DFT results

1. O4 Ru1 W1 in #65, substitutional P impurity at the O site (next to 2 Ru and 1 W), 25% P: LDA density of states N(E) averaged over approximately EF ± 0.4 eV 0.407 states/eV per atom
2. C2 Ge1 Si2 Sn1 in #8, neutral Ge-site vacancy, 36-atom cell: LDA density of states N(E) averaged over approximately EF ± 0.4 eV 0.116 states/eV per atom
3. B1 Si2 Ti6 in #189: LDA density of states N(E) averaged over approximately EF ± 0.4 eV 0.711 states/eV per atom
4. MnP-type PdGe, substitutional Si impurity at the Ge site, 6.25% Si: PBE (remark: doubtful: differences from other cells or methods may come from unequal k-meshes, smearings or other settings) density of states N(E) averaged over approximately EF ± 0.4 eV 0.299 states/eV per atom
5. L21 CrCo2Si, substitutional Nb impurity at the Cr site, 1 in 8: LDA density of states N(E) averaged over approximately EF ± 0.4 eV 0.893 states/eV per atom, spin polarisation near the Fermi level 31.86 %, total spin moment per cell 30.38 μ_B, max. atomic spin moment ms 2.074 μ_B
6. Co3 Ni1 Si8 in #65, neutral Co-site vacancy (site 1 of 2), 24-atom cell: r²SCAN density of states N(E) averaged over approximately EF ± 0.4 eV 0.245 states/eV per atom
7. CuGaS2 in Pmn21, Ge substituting for Ga, 12.5% Ge: PBE (remark: doubtful) density of states N(E) averaged over approximately EF ± 0.4 eV 0.145 states/eV per atom
8. ordered Sn0.1Ge0.9 in #8: LDA density of states N(E) averaged over approximately EF ± 0.4 eV 0.051 states/eV per atom
9. Ge2SiC in P3m1: PBE density of states N(E) averaged over approximately EF ± 0.4 eV 0.162 states/eV per atom
10. ScAgSn in P-62m: r²SCAN density of states N(E) averaged over approximately EF ± 0.4 eV 0.240 states/eV per atom
11. Ge5 Si1 Ta3 in #5: r²SCAN density of states N(E) averaged over approximately EF ± 0.4 eV 0.297 states/eV per atom
12. ordered Hf0.75Zr0.25N in #221, substitutional C impurity at the N site (next to 4 Hf and 2 Zr), 1 in 16: AM05 density of states N(E) averaged over approximately EF ± 0.4 eV 0.289 states/eV per atom
13. cubic RuTe2, neutral O interstitial, 24-atom cell: rSCAN density of states N(E) averaged over approximately EF ± 0.4 eV 0.080 states/eV per atom
14. Mn2AlB2 MAB phase in #65, substitutional Mo impurity at the Mn site, 25% Mo: AM05 density of states N(E) averaged over approximately EF ± 0.4 eV 0.614 states/eV per atom, spin polarisation near the Fermi level 16.60 %, total spin moment per cell 0.764 μ_B, max. atomic spin moment ms 0.454 μ_B
15. Ir1 Si4 Ti3 in #26: r²SCAN density of states N(E) averaged over approximately EF ± 0.4 eV 0.520 states/eV per atom
16. Mg4 P4 Pb1 Sn1 in #121: PBE density of states N(E) averaged over approximately EF ± 0.4 eV 0.417 states/eV per atom, highest Γ-point phonon frequency of the simulation cell 260.1 cm^-1